DFT results

Q: What does r2SCAN give for TiV2Mo6 in P-31m, trigonal (spin-orbit: if heavy)?
A: The r2SCAN resistivity of a square wire of width 8 nm at 300 K, including any spin-orbit correction is 13.2 μΩ·cm.

Task: estimate the r2SCAN result for CaHg2Sb2 in I41/amd, tetragonal.
Answer: magnetic moment per atom 0.00 Bohr magnetons per atom

Task: estimate the r2SCAN result for Cr2SiO5 in P-1, triclinic.
Answer: incompressibility 178 GPa

Task: estimate the r2SCAN+rVV10 result for (O2)SbF6 in C2/m, monoclinic.
Answer: E_f -1.72 eV per atom